First-principles data

electron-induced cleavage of a free RuCl2(OH) molecule into neutral RuCl2, the OH⁺ fragment ion and 2 outgoing electrons
functional: ωB97M-V//ωB97X-D3(BJ)
remark: not checked against measurements; a ground state's spin is unsure
thermochemical onset at 0 K: 15.38 eV

RuO3(OH)* dissociation to RuO4* + H* at the (10-15) surface of ruthenium
functional: rev-vdW-DF2
remark: this method puts whole depositions too far uphill
reaction energy with each species adsorbed separately: -0.13 eV

NiAl (Pm-3m), step along [010] on the Al-ended (100) surface, unreconstructed, one layer high, from the vicinal (501) surface with terraces 14.3 Å wide, lowest-energy edge termination in PBEsol at midway chemical potentials, whose least coordinated atom is Al with 8 neighbours, with 0.5 fewer Al atoms per period than the crystal and its terraces would have
functional: DFT-PBEsol
remark: such dipoles came out smaller than the few measured ones
step dipole moment per repeat unit (positive when it reduces the work function): -0.147 D

Ni segregated at the Σ3 (112)[1-10] symmetric tilt grain boundary in fcc Cu, substituting for Cu 1.1 Å from the boundary plane, one solute atom per 0.63 nm²
functional: DFT-r2SCAN
remark: this method missed its lab check
ΔE_seg (bulk Cu substitutional reference, negative = exothermic segregation): 0.04 eV

hexagonal SiC (4H, P6₃mc) with 1.3×10²¹ N atoms/cm³ occupying 2.78% of the Si positions, periodic array of neutral dopants, site beside 4 C (quasi-cubic), at the undoped r2SCAN lattice, site symmetry m, no spin-orbit coupling
functional: HSE06 on r²SCAN geometries
remark: not checked against measurements; another form is close in energy, and other methods may prefer it; the valence band edge is ill-defined
computed mean energy of the lowest minority-spin impurity band in the gap (above the valence band edge): 0.31 eV
computed bottom of the lowest minority-spin impurity band in the gap (above the valence band edge): -0.19 eV
computed top of the lowest minority-spin impurity band in the gap (above the valence band edge): 0.67 eV
electron filling of the lowest-energy minority-spin impurity band in the bandgap: 100 %
share on N of the lowest minority-spin impurity band in the gap: 21 %
percentage of the lowest-energy minority-spin dopant-induced gap band residing on atoms next to nitrogen: 26 %

the gas-phase ion-pair formation e⁻ + BCl2I → BClI⁺ + Cl⁻ + e⁻
functional: r²SCAN-D4//ωB97X-D3(BJ)
remark: not checked against measurements
thermochemical onset at 0 K: 8.45 eV

4H-SiC, O interstitial next to C-site N (O_{i}–N_{C}), 4H polytype, charge 0, spin 1/2, on the quasi-cubic site of C, about Cs symmetry, nucleus: Si with 1 N at 1.81 Å and 3 C at 1.87 Å, 2.73 Å from the atom with the most spin
functional: DD-PBE0 on HSE06 geometries
remark: this charge is never the stable one; rough, as it's sensitive to the k-mesh; the isotropic part lacks core polarization
A_iso(²⁹Si): -10.0 MHz
²⁹Si dipolar hyperfine coupling T (A∥ = a_iso + 2T): -3.07 MHz

amorphous oxide with a metal composition of In:Ga:Zn = 2:2:1, O atom (of a hydroxyl; neighbours Ga at 1.96 Å (which has 5 O), In at 2.37 Å (5 O), In at 2.40 Å (6 O); H at 0.976 Å; 0.98 Å from the defect) at interstitial H (charge +1; as a hydroxyl; nearest metals Ga at 2.4 Å, In at 2.6 Å, In at 2.7 Å, In at 3.0 Å and Ga at 3.3 Å)
functional: LAK with a full core hole on r²SCAN geometries
remark: such values missed their lab check; a learned potential made the glass; includes a lasting rearrangement of the glass
defect-induced shift of the same atom's O K-edge onset: 2.02 eV
O K-edge absorption centroid shift relative to the same atom without the defect: 0.79 eV

bimolecular oxidative-addition reaction between PtCl2(CO)2(g) and CH3OH(g) producing PtH(CH3O)Cl2(CO)2(g)
functional: PBE0-D3(BJ)//ωB97X-D3(BJ)
remark: the same calculation in ωB97M-V missed its lab check on transition metals' reaction enthalpies
298 K reaction enthalpy: 184.3 kJ/mol

unsupported 4-cation-layer (001) slab cleaved from ferroelectric o-HfO2 (Pca21), polar axis c, with 1 × (OH⁻ added on the positive face and H⁺ added on the negative face) per 26 Å² cell
functional: r²SCAN on r²SCAN+rVV10 geometries
remark: not checked against measurements
surface energy per unit area (mean of both faces, relative to the crystal and free H2O at 0 K): 1.4 J m-2
ΔE vs. bulk m-phase (P21/c) and free H2O at 0 K: 613.6 meV per cation
bulk energy difference ΔE, parent phase minus monoclinic (P21/c) phase: 61.7 meV per cation

gaseous HCS⁻, singlet, anion of: thioformyl radical
functional: ωB97X-D3(BJ)
harmonic normal-mode frequency no. 1 of 3 counted from the lowest: 967 cm⁻¹
harmonic normal-mode frequency no. 2 of 3 counted from the lowest: 1136 cm⁻¹
harmonic normal-mode frequency no. 3 of 3 counted from the lowest: 2787 cm⁻¹

gas-phase reaction Ru(dmpd)2 → Ru(CH3C(CH2)CHC(CH2)CH2) + Hdmpd, Hdmpd: 2,4-dimethyl-1,3-pentadiene, dmpd: 2,4-dimethylpentadienyl
functional: transition-state theory on r²SCAN-D4//PBE0-D3(BJ) with Lindemann falloff
remark: the same calculation in ωB97M-V missed its lab check on main-group rates; the saddle lies below the separated products
log k upper limit (base 10, k in s⁻¹) at 300 °C and 100 Pa N2: -14.3

wurtzite BeO with Zn on 16.7% of the cation sites, stress-free, one quasi-random Be40Zn8O48 cell
functional: DFT-PBEsol
remark: the same calculation in HSE06 missed its lab check
computed bandgap (counting any defect levels): 4.7 eV

Si + Ag system (two neutral atoms in free space), lowest electronic state found, the interaction energy over the bare nuclei's repulsion
functional: scalar-relativistic r²SCAN
remark: not checked against measurements
V(r)/[Z₁Z₂e²/(4πε₀r)] at a separation of 1.1 Å: 0.00724
V(r)/[Z₁Z₂e²/(4πε₀r)] at a separation of 1.2 Å: 0.00492
V(r)/[Z₁Z₂e²/(4πε₀r)] at a separation of 1.3 Å: 0.00333
V(r)/[Z₁Z₂e²/(4πε₀r)] at a separation of 1.4 Å: 0.00223
V(r)/[Z₁Z₂e²/(4πε₀r)] at a separation of 1.5 Å: 0.00144
V(r)/[Z₁Z₂e²/(4πε₀r)] at a separation of 1.6 Å: 0.000856

wurtzite ZnO with Mg on 33.3% of the cation sites, (0001) film at -1% biaxial strain, one quasi-random Zn32Mg16O48 cell
functional: HSE06 on r²SCAN+rVV10 geometries
remark: this method missed its lab check
computed bandgap (counting any defect levels): 3.3 eV

CuAl2 (I4/mcm), (111) surface plane, outer planes as cut: Al/Cu2/Al/Al2 at depths of 0.0/0.2/0.4/1.0 Å, axes: 6.0 × 6.0 × 4.9 Å
functional: r²SCAN+rVV10//rev-vdW-DF2
remark: not checked against measurements
vacuum work function: 4.3 eV

reaction Ta(CH3)3Cl2(g) + 2 SiH3N(CH3)2(g) → TaSi2(s) + 2 CH3NCH2(g) + 3/2 H2(g) + 3 CH4(g) + 2 HCl(g)
functional: RPBE//rev-vdW-DF2
remark: this method missed its lab check, putting depositions too far uphill
electronic contribution to the reaction energy: -0.04 eV
ΔrG at 200 °C, pi = 1 bar for every gas: -3.26 eV
ΔrG at 300 °C, pi = 1 bar for every gas: -3.89 eV
ΔrG at 400 °C, pi = 1 bar for every gas: -4.51 eV

MgO, F interstitial (F_{i}), charge -1, no free-carrier scattering, 1e20 defects/cm³
functional: PBEsol (partly with r²SCAN force constants) + T-matrix and Boltzmann transport
remark: the same calculation in r2SCAN missed its lab check on dopants that give free carriers; the defect's scattering is probably a little low
mean phonon-defect scattering rate at 2 THz (force-constant perturbation only): 520 ns⁻¹
mean phonon-defect scattering rate at 3 THz (force-constant perturbation only): 560 ns⁻¹
mean phonon-defect scattering rate at 4 THz (force-constant perturbation only): 290 ns⁻¹
mean phonon-defect scattering rate at 6 THz (force-constant perturbation only): 330 ns⁻¹
mean phonon-defect scattering rate at 8 THz (force-constant perturbation only): 150 ns⁻¹
mean phonon-defect scattering rate at 12 THz (force-constant perturbation only): 220 ns⁻¹

O vacancy near the interface of SiO2 on Si0.75Ge0.25(001) at the in-plane lattice constant of Si, 0.9 Å into the Si0.75Ge0.25 from interface 1, total charge 0, reaction: Si-Si + H2O → Si-OH + H-Si
functional: DFT-r2SCAN
remark: one path at one site in one model; not checked against measurements
ΔE‡ (forward): 0.97 eV
barrier height for the reverse reaction: 1.63 eV
reaction energy: -0.66 eV

gas-phase ion-pair formation e⁻ + SiEtF3 → SiF3⁻ + C2H5⁺ + e⁻
functional: B2GP-PLYP-D3(BJ)//ωB97X-D3(BJ)
remark: not checked against measurements
thermochemical onset at 0 K: 9.87 eV

zeta-Nb2O5, Nb-site Ca (CaNb)
functional: DFT-r2SCAN
calcium Bader net charge at a total defect charge of -1: 1.60 e
calcium Bader net charge at a total defect charge of -3: 1.60 e

first transition state in the aqueous cleavage of the Si-O bond of Si(CH3)-O at a corner of the cage Si4O6, whose other corners bear H (a cluster model of a low-k organosilicate) by H3PO4, 3 further explicit waters, etchant at 1 mol/L, associative path; at this point: Si-O forms and H transfer
functional: B3LYP-D4/C-PCM
Si–O distance to the leaving group: 1.782 Å
magnitude of the imaginary vibrational frequency: 519 cm⁻¹
r(Si–O, forming): 1.943 Å
angle between the forming bond and the leaving-group bond: 178 °

amorphous oxide of In and Ga in the atomic ratio 2:1, O atom (bonded to 3 In and 1 Ga; 3.92 Å from the defect) at interstitial H (charge -1; as a hydroxyl; nearest metals In at 2.4 Å, In at 2.6 Å, In at 2.7 Å, In at 2.8 Å and Ga at 3.1 Å)
functional: DFT-r2SCAN
remark: not checked against measurements; a learned potential made the glass; metals trap two of the electrons, and in HSE06 such forms are almost never as stable as charge +1; without the cell's charged background, about 0.2 eV higher per unit of positive charge; with the core hole its sign may differ
O 1s binding energy shift without final-state effects, relative to the O average in the defect-free film: 0.04 eV
initial-state oxygen 1s core-electron binding energy minus that of the same atom without the defect: -0.04 eV

gaseous BH(OH)⁻, anion of: hydrido(hydroxo)boron
functional: ωB97M-V//ωB97X-D3(BJ)
ground-state multiplicity: 1

reaction Ti(cyclo[CCHCHCHCH])* → Ti* + cyclo[CCHCHCHCH]* on Si-terminated C49-TiSi2(021) (axes a < c < b)
functional: rev-vdW-DF2
remark: this method puts whole depositions too far uphill
reaction energy with each species adsorbed separately: 1.42 eV

low-density non-crystalline InGaZnO4 (mass density 4.75 g/cm³), O atom (bonded to 1 In, 1 Ga and 1 Zn; 3.60 Å from the defect) at interstitial H (charge +1; as a hydroxyl; nearest metals Ga at 2.4 Å, Zn at 2.5 Å, Zn at 2.7 Å, Zn at 2.7 Å and Zn at 3.2 Å)
functional: DFT-r2SCAN
remark: not checked against measurements; a learned potential made the glass; without the cell's charged background, about 0.2 eV higher per unit of positive charge; with the core hole its sign may differ
O 1s binding energy shift without final-state effects, relative to the O average in the defect-free film: -0.06 eV
initial-state oxygen 1s core-electron binding energy minus that of the same atom without the defect: 0.09 eV

Ti2AlN (P6_3/mmc), H bound to the Al vacancy, H next to 3 Ti
functional: DFT-r2SCAN
H vibrational energy ħω (lowest of three modes, frozen host lattice): 130 meV
second-lowest of the three local vibrational mode energies of H (host atoms fixed): 148 meV
energy of the highest of the three local vibrational modes of H in a frozen host lattice: 148 meV

bare (100) face of TiN, reaction [C4H9S]* + Mo(NtBu)2(NMe2)2 → NMe2* + [C4H9S]Mo(NtBu)2(NMe2) (Mo(NtBu)2(NMe2)2 = bis(tert-butylimido)bis(dimethylamido)molybdenum) at a full inhibitor layer of butanethiol (bound by BuSH → C4H9S* + ½ H2; 5.6 per nm²), 1.78 nm² cell, gas at 10 Pa
functional: transition-state theory on rev-vdW-DF2//r²SCAN+rVV10
remark: not checked against measurements; from a constrained structure, not a true saddle; the final products' energy is unknown; the reference layer relaxed to a lower form; with estimated vibrations
log10(net TOF / s⁻¹) at 150 °C, without competing reactions: -105.5
log10(net TOF / s⁻¹) at 250 °C, without competing reactions: -86.8
log10(net TOF / s⁻¹) at 350 °C, without competing reactions: -74.0

planar-constrained hexagonal h-AlN with 8.33% of the cations replaced by Gd, clamped to the wurtzite phase's (0001) plane at +3% biaxial strain, one quasi-random Al44Gd4N48 cell
functional: DFT-r2SCAN
remark: not checked against measurements
unit-cell parameter a: 3.268 Å
lattice constant c: 4.403 Å

the gas-phase dissociation TaCl4(dmae) → TaCl4 + dmae, dmae: 2-dimethylaminoethoxo
functional: ωB97M-V//ωB97X-D3(BJ)
remark: not checked against measurements
bond dissociation energy D_0: 4.89 eV

tellurium ad-atom on a single freestanding sheet of 2H-phase MoTe2
functional: DFT-HSE06
remark: may be a broken-symmetry spin state; such sites, shapes and spins missed their lab check
total magnetic moment (spin only) in charge state -1: 1 μB

gaseous Mo(NtBu)⁻, quartet, anion of: (tert-butylimido)molybdenum
functional: ωB97X-D3(BJ)
stockholder (Hirshfeld) charge on Mo: -0.45 e
Hirshfeld charge on the NtBu ligand: -0.55 e
Hirshfeld Nα − Nβ for the Mo atom: 2.99
net spin on the NC(CH₃)₃ ligand by Hirshfeld partitioning: 0.01